Calculated properties

LAK on r²SCAN geometries gives a Ga atom (bonded to 4 O; to 5 O without the defect; 2.16 Å from the defect) at an O vacancy holding one H (charge +1; as H on metal; the missing O was bonded to 3 Ga; nearest metals Ga at 1.8 Å, Ga at 1.9 Å, Ga at 2.2 Å, Ga at 3.6 Å and Ga at 3.8 Å) in amorphous In-Ga oxide (In:Ga = 1:5) (remark: such values missed their lab check; a learned potential made the glass) a C_Q(⁷¹Ga) of 12.3 MHz.
rev-vdW-DF2 on r²SCAN+rVV10 geometries predicts that the reaction Nb-O + HF → Nb-F + H-O of one molecule with one Nb-O bond in amorphous Nb$_2$O$_5$ network (one typical bond, r = 1.9 Å, θ(Nb–O–Nb) = 106°/131° to it, nearest neighbors of attacked Nb: 6 O, of leaving O: 3 Nb) (remark: the same calculation in r2SCAN+rVV10 missed its lab check on reaction energies; a learned potential made the glass; the search is unsure in glasses with a metal; the attacked bond doesn't fully break) has a ΔE$_r$ with respect to the isolated gas molecule and the empty glass host (exothermic if < 0) of 0.07 eV.
RPBE//r²SCAN+rVV10 gives the ligand transfer F* + SnCl4 → Cl* + SnFCl3, which hands Cl to a top In atom (originally bonded to 6 F) on InF3(01-12) (1.17 nm² cell) (remark: r2SCAN+rVV10 missed its lab check on barriers; a higher saddle may lie on the way; a lower path may exist; the barrier may be largely the molecule's release from another site; the saddle may be that of another motion) an activation energy from the adsorbed state of 0.17 eV, a transition-state energy relative to the separated reactants of 0.49 eV and an activation energy of the reverse reaction, measured from the adsorbed products of 0.10 eV.
RPBE//r²SCAN+rVV10 predicts that the ligand transfer F* + SiH2Cl2 → Cl* + SiH2FCl, which hands Cl to a top Al atom (originally bonded to 3 O and 3 F) on fluorinated α-Al2O3(0001), with 15.3 F per nm² (1.37 nm² cell) (remark: r2SCAN+rVV10 missed its lab check on barriers; a surface atom is also pulled from its site) has an activation energy from the adsorbed state of 3.39 eV, a transition-state energy relative to the separated reactants of 3.55 eV, an activation energy of the reverse reaction, measured from the adsorbed products of 1.87 eV and an effective barrier including desorption, defined as the largest rise from any state to a later state of 3.55 eV.